DFT results

Formula	Case	Method	Remark	Result
Ru(0001) (clean surface)	reaction [C6H5N]H* + Ru(dmpd)2 → [C6H5N]Ru(dmpd)* + Hdmpd (Ru(dmpd)2 = bis(2,4-dimethylpentadienyl)ruthenium) at a full inhibitor layer of aniline (bound by aniline → C6H6N* + ½ H2; 1.9 per nm²), 1.57 nm² supercell	rev-vdW-DF2//r²SCAN+rVV10	not checked against measurements; a spectator ligand has slipped on or left its metal	transition-state energy (relative to the separated reactants) 1.54 eV; activation barrier (from the adsorbed state) 2.45 eV; reaction energy (from the separated reactants to the separated products) -0.38 eV
SiOCH, modeled as methylated amorphous SiO2 with 2.8 Si-CH3 and 1.4 OH per nm²	reaction O-H* + Ru(tmm)(CO)3 → O-Ru(CO)3(tmm·H)* (Ru(tmm)(CO)3 = tricarbonyl(trimethylenemethane)ruthenium) at a full inhibitor layer of bis(dimethylamino)dimethylsilane (bound by SiMe2(NMe2)2 + H* → SiC4H12N* + C2H7N; 0.7 per nm²), 1.45 nm² supercell	HSE06-D3(BJ)//r²SCAN+rVV10	not checked against measurements; one patch of a glass that a learned potential made; the slab may have a lower form	transition-state energy (relative to the separated reactants) 1.33 eV; activation barrier (from the adsorbed state) 2.00 eV; shift of the transition-state energy by the inhibitor (inhibited less uninhibited surface, each at its best site) 0.89 eV; reaction energy (from the separated reactants to the adsorbed products) 0.41 eV